First-principles data

Q: What does DFT (PBEsol) give for Y12Cu5In (space group Immm)?
A: The bulk modulus is 59 GPa.

Task: estimate the r2SCAN+rVV10 with the RPA's correction result for a neutral Te vacancy in Al2SiTe (space group I-42d).
Answer: energy of a vacancy of Te with the RPA's correction 4.04 eV

Task: estimate the DFT (r2SCAN) result for ZnAlAsS (space group Pmm2, #25).
Answer: volume 21.2 Å³/atom

Task: estimate the r2SCAN+rVV10 result for Mg2GaCr3S8 (space group R-3m).
Answer: volume 18.8 Å³/atom

Task: estimate the an optimally tuned hybrid (PBE-based) result for La2Te4O11 (space group C2/c, #15).
Answer: tuned share of exact exchange at short range 25.0 % and spread of the Wannier function that it's tuned on 0.99 Å²

Q: What does DFT (r2SCAN) give for FeAlSn (space group I4mm, #107)?
A: The calculated band gap is 0.00 eV.

Q: What does hybrid DFT (HSE06) give for Hg5Te4S (space group I-4, #82)?
A: The calculated band gap is 0.00 eV.

Q: What does r2SCAN+U+rVV10 give for Tl2Mn3F8 (space group C2/m, #12)?
A: The shear modulus is 8 GPa and the Young's modulus is 23 GPa.